HgSiNAs [P3m1, no. 156] by MACE-MPA-0 (machine-learned potential) => V/N 19.3 Å^3/atom